Calculated properties

Crystal  Symmetry  Case  measured  Method  Remark  Result
non-crystalline NiN (atomic ratio Ni:N = 85:15)  -  -  -  r²SCAN  a learned potential made the glass  average coordination number Z 11.096; avg. bond length 2.429 Å
NaHf2(AsO4)3  R-3c  Na on Hf's site, in the growth that favours it most  -  r2SCAN with HSE06 band edges  -  formation energy in the -1 charge state with the Fermi level at the valence band maximum 8.02 eV; formation energy in the -2 charge state with the Fermi level at the valence band maximum 10.02 eV; formation energy in the -3 charge state with the Fermi level at the valence band maximum 12.23 eV
copper(I) azide  I4_1/amd  -  CuN3 (I41/a): band gap = 4.17 eV  GW (G0W0 from r2SCAN)  -  computed Eg 2.2 eV
NbP(001) [I4_1md]/Cs2TeBr6(100) [Fm-3m] stack  -  -  -  r2SCAN+rVV10 with HSE06 band edges  this method failed a lab check: a barrier's change between two metals on one substrate  electron Schottky barrier 0.77 eV
Ba7LaRh3  R3m  -  -  r2SCAN+rVV10  -  μ_0M_s 0.004 T; DOS spin polarization at EF 12 %
junction between Si1−xGex (x = 0.84375) and Si1−xSnx (x = 0.09375) on Ge(001)  -  -  -  HSE06 + spin-orbit coupling  the electron barrier from the first layer into the second missed its lab check  valence-band edge of Si0.15625Ge0.84375 above that of Si0.90625Sn0.09375 0.383 eV; computed band gap Eg of Si0.90625Sn0.09375 0.662 eV
CuCoZrS4  Imma  free holes  -  HSE06 + spin-orbit coupling  -  thermoelectric power (TEP) at 900 K with doping of 1e+18 per cubic centimetre 369 uV/K; thermoelectric power (TEP) at 900 K with doping of 1e+19 per cubic centimetre 494 uV/K; thermoelectric power (TEP) at 900 K with doping of 1e+20 per cubic centimetre 305 uV/K; thermoelectric power (TEP) at 900 K with doping of 1e+21 per cubic centimetre 129 uV/K
Y2MgCo2  Immm  -  -  r²SCAN  -  Néel transition temperature 226 K; asymptotic Curie temperature 93 K; spin wave (SW) bandwidth WSW 525 meV; spin-wave velocity along the fastest direction 90 km s⁻¹; slowest magnon speed 36 km s⁻¹
ZrCo4Si2  P4_2/mnm  -  -  r2SCAN + spin-orbit coupling  -  magneto-crystalline anisotropy energy density K_MCA 1.07 MJ/m³; magnetic anisotropy energy (MAE) 0.15 meV per magnetic atom; μ₀H_K 3.5 T; magnetic hardness parameter κ 1.50; theoretical limit of the magnetic energy product (BH)_max 118 kJ/m³
HgMn2SnCl8  P2/m  -  -  r2SCAN+U+rVV10  -  principal component of the electric field gradient at the mercury site 8.23 ×10²¹ V/m²; EFG asymmetry (Hg) 0.66; magnitude of the Hg quadrupole coupling constant 77.0 MHz; highest pure quadrupole resonance frequency of mercury 41.2 MHz
IrGa2  Cmcm  free holes  -  HSE06 + spin-orbit coupling  -  thermoelectric power (TEP) at 900 K with doping of 1e+21 per cubic centimetre 2 uV/K
Na4HgP2  R-3m  O substitutional on P  -  HSE06  further charges may be stable  (+/−) thermodynamic transition level above the valence band edge 1.12 eV; (+/−) thermodynamic transition level below the conduction band edge 0.47 eV